DFT results

At the DFT (PBE) level, Si2P2O (Cmc2_1) shows a directionally averaged hole effective mass (harmonic mean) of 0.824 mₑ, a polycrystalline shear modulus in the Voigt-Reuss-Hill approximation of 36.59 GPa, a Hill-averaged Young's modulus of 83.10 GPa, a Poisson's ratio (Hill) of 0.136 and a polycrystalline longitudinal sound velocity of 6.077 km s⁻¹.